Q: What does r2SCAN give for Ti2B in I4/mcm?
A: The ρ_calc is 4.67 g/cm³, the ΔE vs. competing phases is 167 meV/atom, the cohesive energy of the solid is 5.61 eV atom⁻¹ and the electronic DOS g(E_F) is 0.91 per eV per atom.

Q: What does r2SCAN+D4 give for Bi2S2Te in R3m, #160?
A: The ρ_calc is 6.97 g/cm³ and the ΔE vs. competing phases is 21 meV/atom.

Task: estimate the r2SCAN result for Be2MgTe3 in Cmc2_1, #36.
Answer: ρ_calc 4.53 g/cm³, ΔE vs. competing phases 34 meV/atom and cohesive energy of the solid 3.32 eV atom⁻¹

Task: estimate the r2SCAN result for CuGa3Zr2 in Cm, #8.
Answer: ρ_calc 7.49 g/cm³, ΔE vs. competing phases -7 meV/atom, cohesive energy of the solid 4.56 eV atom⁻¹ and electronic DOS g(E_F) 0.33 per eV per atom

Q: What does r2SCAN give for BaCu2O2 in I4_1/amd, #141?
A: The ρ_calc is 5.98 g/cm³, the ΔE vs. competing phases is -4 meV/atom and the cohesive energy of the solid is 4.60 eV atom⁻¹.

Q: What does r2SCAN give for Hf4N3 in R-3m, #166?
A: The ρ_calc is 13.55 g/cm³, the ΔE vs. competing phases is 7 meV/atom, the cohesive energy of the solid is 7.38 eV atom⁻¹ and the electronic DOS g(E_F) is 0.29 per eV per atom.

Q: What does r2SCAN give for Sc2(SeO3)3 in P63/m?
A: The ρ_calc is 3.51 g/cm³, the ΔE vs. competing phases is -32 meV/atom and the cohesive energy of the solid is 4.88 eV atom⁻¹.

Task: estimate the r2SCAN result for As2CaZn2 in P-3m1, #164.
Answer: ρ_calc 5.12 g/cm³, ΔE vs. competing phases -95 meV/atom and cohesive energy of the solid 2.96 eV atom⁻¹
Experiment gives it a density of 5.06 g/cm³ (CaAl2Si2 type, X-ray density, X-ray diffraction).

Q: What does r2SCAN+rVV10 give for Cu3SnTe4 in I-42m?
A: The ρ_calc is 6.27 g/cm³, the ΔE vs. competing phases is -9 meV/atom, the cohesive energy of the solid is 3.39 eV atom⁻¹ and the electronic DOS g(E_F) is 0.39 per eV per atom.

Task: estimate the r2SCAN result for B4NbTi2 in Immm, #71.
Answer: ρ_calc 5.54 g/cm³, ΔE vs. competing phases 36 meV/atom, cohesive energy of the solid 6.74 eV atom⁻¹ and electronic DOS g(E_F) 0.29 per eV per atom

Q: What does r2SCAN give for orthorhombic dinickel silicide?
A: The ρ_calc is 7.56 g/cm³, the ΔE vs. competing phases is -44 meV/atom, the cohesive energy of the solid is 5.19 eV atom⁻¹ and the electronic DOS g(E_F) is 0.47 per eV per atom.
Measurements on Ni2Si (Pnma) find a density of 7.4 g/cm³ (orthorhombic, 298 K).

Task: estimate the r2SCAN result for Rh2Ir in Cmcm.
Answer: ρ_calc 15.89 g/cm³, ΔE vs. competing phases 1 meV/atom, cohesive energy of the solid 6.02 eV atom⁻¹ and electronic DOS g(E_F) 1.03 per eV per atom